Calculated properties

- cubic Na₃SbS₄ (001) surface, 10.7 Å film: r2SCAN meta-GGA surface energy 0.3 J/m²
- rock-salt ScN (Fm-3m), (001) surface, 9.0 Å film: PET-OMAD-S (machine-learned potential) surface energy 1.4 J/m²
- Hf₂Zr₃C₂N₃ (010) surface (Immm), 6.8 Å film: PET-OMAD-S (machine-learned potential) surface energy 1.6 J/m²
- TiSiO₄ (010) surface (Cmmm), 9.4 Å film: PET-OMAD-S (machine-learned potential) surface energy 1.3 J/m²